Computed values

* clean (0001) surface of hexagonal La2O3, surface O atom (bonded to 4 La; 1.1 Å below the adsorbate-free surface's top heavy atom) beside reacted SiH2I2 (split into H2ISi (on La and O) and I (on La)), 0.83 nm⁻² coverage: HSE06 ΔSCF on r²SCAN+rVV10 geometries (remark: its lab check passed, but had no case like this; the substrate's O line converged slowly; other products may be lower; a little less sure, as it converged slowly) EB(O 1s) − EB(substrate O 1s) -0.29 eV
* baddeleyite-type HfO2, Sc–S complex (ScHf–SO), charge +1, on the O site with 3 Hf at 2.04 to 2.14 Å, atom: O with 1 S at 1.70 Å, 2 Hf at 2.14 to 2.22 Å and 1 Sc at 2.27 Å, 1.7 Å from the defect: r²SCAN ΔSCF (remark: such values missed their lab check) O 1s BE shift referenced to the same crystallographic site in the pristine host 2.20 eV, O 1s core-level shift with respect to the site-averaged pristine bulk value 1.96 eV, initial-state component of the oxygen 1s XPS chemical shift, referenced to the same crystallographic site in the defect-free host 2.35 eV, final-state term of the O 1s CLS (referenced to the equivalent site in the defect-free bulk) -0.15 eV
* clean (111) surface of palladium, O atom (bonded to Mo) of intact adsorbed MoO2Cl2, 0.95 nm⁻² coverage: RPBE ΔSCF on r²SCAN+rVV10 geometries (remark: not checked against measurements; at best metastable, as a reacted form is lower) BE(O 1s) + Φ(adsorbate-free surface) − BE(O 1s, O bonded to Mo in MoO2Cl2 gas) -3.81 eV
* TiN(111)–orthorhombic Hf0.5Zr0.5O2–TiN(111) sandwich structure with its oxygen content raised by 5.6 atoms/nm², O atom (bonded to 1 Ti at 1.91 Å and 2 Zr at 2.01 to 2.13 Å; 2.5 Å from the defect's centre; 1.9 Å into the orthorhombic Hf0.5Zr0.5O2 from the electrode's outer plane that the polarization points away from) at interstitial O (1.5 Å into the orthorhombic Hf0.5Zr0.5O2 from the electrode's outer plane that the polarization points away from) in a stack: LAK ΔSCF on r²SCAN geometries (remark: atoms' shifts narrowly missed their lab check; one small model of the interface; the oxide has a head-to-head domain wall; includes a wider rearrangement of the stack; atoms move off their sites; the shift's zero is unsure by a few tenths of an eV) O 1s core-level shift vs. the average line 3–5.5 Å from the metal in pristine orthorhombic Hf0.5Zr0.5O2 -1.62 eV
* In-Ga-Zn oxide (amorphous, 4:1:1 metal atomic ratio), O atom (of those within 4 Å) whose 1s level changes most at an O vacancy holding one H (charge -1; with two electrons trapped on metals): LAK ΔSCF on r²SCAN geometries (remark: not checked against measurements; a learned potential made the glass; without the cell's charged background, about 0.2 eV higher per unit of positive charge; most sites may ionize in a larger cell; some sites aren't minima in HSE06; some sites include a lasting rearrangement of the glass; most sites are probably less stable than at charge +1) O 1s core-level shift (CLS) averaged over 23 sites and referenced to the mean O binding energy in the defect-free film -0.36 eV, minimum ΔEB(O 1s) over 23 sites, referenced to the mean for O in the defect-free film -0.99 eV, O 1s chemical shift with respect to the average O 1s binding energy in the defect-free film, highest of 23 sites 1.03 eV, ΔEB(O 1s) averaged over the 3 sites with a first coordination shell of 2 In and 1 Zn, measured from the mean O value in the film without defects -0.83 eV, site-averaged O 1s CLS in 3-fold indium coordination (6 sites, site BE minus mean O BE in the defect-free film) -0.75 eV, ΔEB(O 1s) averaged over the 5 sites with a first coordination shell of 3 In and 1 Ga, measured from the mean O value in the film without defects -0.06 eV
* amorphous Al2O3 on amorphous In3GaZn2O8, O atom (bonded to 3 Al at 1.73 to 2.04 Å; 5.0 Å from the defect's centre; 4.3 Å into the amorphous Al2O3 from the interface) at an O vacancy (charge 0; 0.4 Å into the amorphous Al2O3 from the interface) in a stack: r²SCAN ΔSCF on HSE06 geometries (remark: atoms' shifts narrowly missed their lab check; one small model of the interface) O 1s core-level shift relative to the same atom in the defect-free structure 0.10 eV
* nitrided SiO2 on Si(001), O atom (bonded to 1 P at 1.63 Å and 1 Si at 1.63 Å with an angle of 126°; bonded to the added P; 4.4 Å into the amorphous SiO2 from the other interface) at a Si dangling bond (backed by three O) with P in place of the Si (charge 0; 5.9 Å into the amorphous SiO2 from the interface) in a stack: HSE06 ΔSCF (remark: atoms' shifts narrowly missed their lab check; one small model of the interface) O 1s core-level shift relative to the same atom in the defect-free structure 0.08 eV
* In-Ga-Zn oxide (amorphous, 2:1:1 metal atomic ratio), O atom (of those within 4 Å) whose 1s level changes most at an O vacancy (charge 0): r²SCAN ΔSCF (remark: not checked against measurements; a learned potential made the glass; some sites may ionize in a larger cell; some sites include a lasting rearrangement of the glass) site-averaged O 1s CLS in 3-fold indium coordination (3 sites, site BE minus mean O BE in the defect-free film) -0.30 eV, ΔEB(O 1s) averaged over the 3 sites with a first coordination shell of 3 In and 1 Zn, measured from the mean O value in the film without defects -0.10 eV, site-averaged O 1s CLS in 4-fold indium coordination (3 sites, site BE minus mean O BE in the defect-free film) 0.07 eV, mean O 1s core-level binding-energy shift over the 3 sites bonded to 1 In, 1 Ga and 2 Zn (relative to the O mean in the defect-free film) 0.14 eV
* In-Ga-Zn oxide (amorphous, 2:1:2 metal atomic ratio), O atom (of those within 4 Å) whose 1s level changes most at an O vacancy holding one H (charge +1): HSE06 ΔSCF on r²SCAN geometries (remark: not checked against measurements; a learned potential made the glass; without the cell's charged background, about 0.2 eV higher per unit of positive charge; some sites include a lasting rearrangement of the glass) O 1s core-level shift (CLS) averaged over 21 sites and referenced to the mean O binding energy in the defect-free film 0.11 eV, minimum ΔEB(O 1s) over 21 sites, referenced to the mean for O in the defect-free film -0.49 eV, O 1s chemical shift with respect to the average O 1s binding energy in the defect-free film, highest of 21 sites 0.90 eV
* metal-insulator-metal stack of monoclinic (010) ZrO2 with (001) TiN electrodes and an additional oxygen dose of 5.5 × 10¹⁴ atoms/cm², O atom (bonded to 1 Al at 1.71 Å and 2 Zr at 1.99 to 2.74 Å; bonded to the added Al; 2.1 Å into the monoclinic ZrO2(010) from the electrode's outer plane) at Al on Ti's site (1.0 Å outside the electrode's outer plane) in a stack: PBEsol ΔSCF on r²SCAN geometries (remark: atoms' shifts narrowly missed their lab check; one small model of the interface; atoms move off their sites; the shift's zero is unsure by a few tenths of an eV) ΔEB(O 1s) with respect to the mean EB 3 to 5.5 Å from the metal in monoclinic ZrO2(010) without the defect -0.26 eV, initial-state O 1s binding-energy shift with respect to the mean peak position 3–5.5 Å from the metal in monoclinic ZrO2(010) without the defect -0.44 eV, total minus initial-state O 1s binding-energy shift, both referenced to the average 3–5.5 Å from the metal in monoclinic ZrO2(010) without the defect 0.18 eV
* metal-insulator-metal stack of monoclinic (010) HfO2 with (001) TiN electrodes and an additional oxygen dose of 3.7 × 10¹⁴ atoms/cm², O atom (bonded to 1 Ti at 1.87 Å and 2 Hf at 2.07 to 2.27 Å; 2.0 Å from the defect's centre; 2.1 Å into the monoclinic HfO2(010) from the electrode's outer plane) at a Ti vacancy (in the electrode's outer plane) in a stack: LAK ΔSCF on r²SCAN geometries (remark: atoms' shifts narrowly missed their lab check; one small model of the interface; includes a wider rearrangement of the stack; atoms move off their sites; the shift's zero is unsure by a few tenths of an eV) ΔEB(O 1s) with respect to the mean EB 3 to 5.5 Å from the metal in monoclinic HfO2(010) without the defect 0.05 eV
* α-cristobalite SiO2(101) with 4.9 single silanols per nm², O atom (in C9H24N3O3Zr; bonded to O and C; accepting 2 H bonds from O) of the adsorbed product of the step O-Zr(NEtMe)3* + O3 → O-Zr(NEtMe)2(NMeCHMe-OOOH)* (earlier: Zr(NEtMe)4 binds at O-H and loses NEtMe as HNEtMe), coverage 0.61 per nm²: r²SCAN ΔSCF on r²SCAN+rVV10 geometries (remark: not checked against measurements; the product may have lower forms; less sure, as electrons probably drifted into a level that the hole pulls down) O 1s BE shift (reference: O attached to O in O3 vapor) -3.33 eV, final-state contribution to the O 1s core-level shift relative to O bonded to O in gas-phase O3 -2.40 eV
* zinc-blende BN, Si–O complex (SiB–ON), charge 0, atom: O with 2 B at 1.44 Å and 1 Si at 1.68 Å, part of the defect: PBEsol ΔSCF on r²SCAN geometries (remark: such values missed their lab check) ΔEB(O 1s) relative to O_N (q = +1) -2.30 eV
* a-HfO2 on a-In3GaZn2O8, O atom (bonded to 1 Zn at 1.98 Å and 2 Hf at 2.02 to 2.04 Å; 2.2 Å from the defect's centre; 1.5 Å into the amorphous HfO2 from the interface) at an O vacancy with added NH (charge +2; 0.4 Å into the amorphous In3GaZn2O8 from the interface) in a stack: HSE06 ΔSCF (remark: atoms' shifts narrowly missed their lab check; one small model of the interface; includes a wider rearrangement of the stack; the passivant doesn't stay bonded at the defect; a lower structure may be missing) O 1s core-level shift relative to the same atom in the defect-free structure 0.62 eV
* amorphous Ta2O5 film with TiN(001) top and bottom electrodes and 5.2 × 10¹⁴ cm⁻² of extra oxygen, O atom (bonded to 1 Ti at 1.84 Å and 1 Ta at 1.92 Å with an angle of 153°; 3.5 Å from the defect's centre; 2.0 Å into the amorphous Ta2O5 from the electrode's outer plane) at interstitial H (2.4 Å into the amorphous Ta2O5 from the electrode's outer plane) in a stack: LAK ΔSCF on r²SCAN geometries (remark: atoms' shifts narrowly missed their lab check; one small model of the interface) O 1s core-level shift relative to the same atom in the defect-free structure 0.37 eV
* (100)-oriented Si0.5Ge0.5 in the 2×1 dimer reconstruction with one chemisorbed Cl at every dimer atom, O atom (in O3Ru; bonded to Ru, and to 2 Si of the surface) of reacted RuO4 (split into O2Ru (on Ge and Si), O (on Ge and Si) and O (on Si)), 0.82 nm⁻² coverage: PBEsol ΔSCF on r²SCAN+rVV10 geometries (remark: not checked against measurements; one random arrangement of the alloy; other products may be lower) O 1s binding energy shift relative to O bonded to Ru in gas-phase RuO4 -1.51 eV